1. a free-standing (101) film of 8 cation layers cut from polar orthorhombic (Pca21) HfO2, polar axis c, at -3% biaxial strain, bare, faces named by its polarization as cut: r2SCAN+rVV10 (remark: not checked against measurements; the film left that phase as it relaxed, and what it became depends on the search) average bond length in cation layer 1 from the positive polar surface 2.052 Å, average bond length in cation layer 2 from the positive polar surface 2.099 Å, average bond length in cation layer 3 from the positive polar surface 2.107 Å, average bond length in cation layer 4 from the positive polar surface 2.106 Å, average bond length in cation layer 5 from the positive polar surface 2.105 Å, average bond length in cation layer 6 from the positive polar surface 2.107 Å